Computed values

* Mn₂FeGe₃ in Cmmm, orthorhombic: r²SCAN cell volume per atom 15 Å³/atom
* Sc₂Ge in Cmcm, orthorhombic, ISPIN = 1: r²SCAN cell volume per atom 21 Å³/atom